First-principles data

Br2Ca2CuO2, 2D slab by PBEsol -> cell parameter a 3.817 Å, geometric thickness (center to center of the outermost atoms) 5.951 Å
F4Sn (space group #139) by r²SCAN+D3(BJ) -> cell parameter a 4.069 Å; vs measured: a = 4.05, c = 7.93 Å (tetragonal)
AuPt, (110) film, about 8 Å thick by PBEsol -> cell parameter a 3.971 Å, lattice parameter b 4.090 Å, mean nearest-neighbour (NN) spacing 2.759 Å, geometric thickness (center to center of the outermost atoms) 6.021 Å
O15Sr5Ti4Zr (space group #166) by PBE -> cell parameter a 5.623 Å, c lattice constant 34.53 Å
Al4CaSi4Sr (space group #10) by PBE -> cell parameter a 7.226 Å, lattice parameter b 4.198 Å, c lattice constant 7.282 Å, conventional unit cell angle β 90.01 °
NbP2Ta (space group #187) by PBE -> cell parameter a 3.325 Å, c lattice constant 6.677 Å, ρ 8.721 g/cm3, mean nearest-neighbour (NN) spacing 2.543 Å, smallest interatomic separation 2.542 Å
ReS3SeSn (space group #156) by PBE+D3(BJ) -> cell parameter a 3.440 Å, c lattice constant 11.87 Å
hexagonal Li3P (space group #194), P-site Si (Si_P), sublattice concentration 1/6 by PBE -> cell parameter a 4.248 Å, c lattice constant 7.639 Å, mean dopant–neighbour distance over the 11 closest atoms 2.663 Å, relative change in mean atomic volume 2.260 %